Calculated properties

| compound | system | theory | remark | result |
|---|---|---|---|---|
| surface reaction SiCl3N(CH3)2_ads → N(CH3)2_ads + SiCl3_ads at the Ni/Si-terminated (111) surface of NiSi | - | optB88-vdW//rev-vdW-DF2 | not checked against measurements | energy of reaction with all species adsorbed separately -1.10 eV |
| the reaction Ru(CH2C(CH)CH2)* → Ru* + CH2C(CH)CH2* on Ru(0001) | - | optB88-vdW//rev-vdW-DF2 | this method puts whole depositions too far uphill | energy of reaction with all species adsorbed separately 0.32 eV |
| a-Al2O3 (7.2 OH/nm²) | reaction C4H10O3P* + H2 → BuPO3H2 + H* at a full inhibitor layer of butylphosphonic acid (bound by BuPO3H2 + OH* → PC4H10O3* + H2O; 5.4 per nm²), slab cell with a surface area of 1.11 nm² | rev-vdW-DF2//r²SCAN+rVV10 | r2SCAN+rVV10 missed its lab check on layers' densities and losses; one patch of a glass that a learned potential made; other bonds change too; the reference surface relaxed to a lower form; the slab has a lower form | overall energy change of reaction from isolated reactants to isolated products 2.33 eV; E_des of the gaseous product 0.81 eV |
| amorphous HfO2 with 6.7 OH per nm² | reaction O-H* + HfCp2Me2 → O-Hf(C5H5)Me2* + CpH (HfCp2Me2 = bis(cyclopentadienyl)dimethylhafnium) at a full inhibitor layer of acetic acid (bound by AcOH + OH* → C2H3O2* + H2O; 6.7 per nm²), less one molecule per cell,, 1.19 nm² cell | rev-vdW-DF2//r²SCAN+rVV10 | not checked against measurements; a surface atom is drawn up, over an unknown barrier; one patch of a glass that a learned potential made | reaction energy from the separated reactants to the adsorbed products -0.42 eV; overall energy change of reaction from isolated reactants to isolated products -0.11 eV |
| Mo(110) clean surface | reaction WF6 → WF5* + F* (dissociative adsorption), lateral cell area of 1.12 nm² | rev-vdW-DF2//r²SCAN+rVV10 | not checked against measurements; other bonds change too | energy of the product relative to the separated reactants -3.38 eV |
| Cp(ads) → cyclo[CCHCHCHCH](ads) + H(ads) on NiAl(110) (Al/Ni termination) | - | rev-vdW-DF2 | not checked against measurements | energy of reaction with all species adsorbed separately 0.32 eV |
| detachment of CH from surface-bound W(CH), with both CH and W staying adsorbed, on W(110) | - | r²SCAN+rVV10//rev-vdW-DF2 | this method puts whole depositions too far uphill | energy of reaction with all species adsorbed separately -0.45 eV |
| the reaction CH3CH(CH3)NCHCHNC(CH3)CH3* → CH3CH(CH3)NCHCHNC(CH2)CH3* + H* on Al/Co-terminated CoAl(110) | - | RPBE//rev-vdW-DF2 | not checked against measurements | energy of reaction with all species adsorbed separately -0.46 eV |
| borophosphosilicate glass (BPSG) with 3 B and 2 P atoms per 14 Si atoms (Si28B6P4O75 cell) | reaction Si-O + NH3 → Si-NH2 + H-O of one molecule with one Si-O bond, 3 typical bonds, averaged | r²SCAN on r²SCAN+rVV10 geometries | the same calculation in r2SCAN+rVV10 missed its lab check on reaction energies; the glass is a bond-switching model | energy of the product minus that of the free molecule plus the empty glass 1.02 eV |
| amorphous SiOCN containing 11 atomic percent hydrogen (modeled as Si40O40N18C10H14) | reaction Si-C + HF → Si-F + H-C of one molecule with one Si-C bond, one bond selected for low E_product, r = 1.98 Å, θ(Si–C–X) = 101°/102°/140°, nearest neighbors of attacked Si: 3 O and 1 C, of leaving C: 2 H and 2 Si | r²SCAN on r²SCAN+rVV10 geometries | the same calculation in r2SCAN+rVV10 missed its lab check on reaction energies; the glass is a bond-switching model | energy of the product minus that of the free molecule plus the empty glass -3.43 eV |
| the reaction N2H4* → 2 NH2* on Rh(111) precovered with 7.9 NH per nm² | 1.01 nm² cell | optB88-vdW//rev-vdW-DF2 | not checked against measurements; the layer rearranges into a higher form than its reference, and a lower one may exist | energy of reaction with all species adsorbed separately -0.23 eV |
| detachment of the CCHCHCHCH ring from Ni(cyclo[CCHCHCHCH])(NO)* on Ni(111), with the ring and Ni(NO) both remaining adsorbed | - | RPBE//rev-vdW-DF2 | this method puts whole depositions too far uphill; a ligand is bound by another atom than usual | energy of reaction with all species adsorbed separately 0.97 eV |
| *COOH → *CO2 + *H on the Al/Sc-terminated Al3Sc(111) facet | - | r²SCAN+rVV10//rev-vdW-DF2 | not checked against measurements | energy of reaction with all species adsorbed separately -0.85 eV |
| H/Si(001)-(2×1) | reaction H* + H* → H2(g) (recombinative desorption) at neighbouring atoms of two dimers in one row (Si-H and Ge-H), lateral cell area of 2.36 nm² | HSE06-D3(BJ)//r²SCAN+rVV10 | not checked against measurements | energy of reaction to the separated products 2.05 eV; reaction energy to the adsorbed products, before desorption 1.97 eV; desorption energy of the gas-phase product 0.08 eV |
| SiBr2Cl_ads → SiBrCl_ads + Br_ads on silicon-terminated tetragonal WSi2(112) | - | RPBE//rev-vdW-DF2 | not checked against measurements | energy of reaction with all species adsorbed separately -0.29 eV |
| cyclo[CH(SiH)CHCHCHCH]* ⟶ (Cp)* + SiH* on NbSi2(10-12) with Si termination | - | rev-vdW-DF2 | not checked against measurements | energy of reaction with all species adsorbed separately -0.12 eV |